Computed values

yttrium francisite (ClCu3O8Se2Y), at a temperature of 300 K by r²SCAN → median mean free path Λ of thermal energy carriers 1.5 nm, median speed of heat-carrying phonons 1.5 km/s, median lifetime of heat-carrying phonons 1.2 ps